C2H2 adsorbed on Al/Co-terminated CoAl(110) precovered with 4.4 AlCl per nm², 0.91 nm² cell by rev-vdW-DF2 → shortest bond from adsorbate C to surface Co 2.03 Å, shortest bond from adsorbate C to surface Al 2.05 Å, C-H bond length within the adsorbate 1.10 Å, C-C bond length within the adsorbate 1.37 Å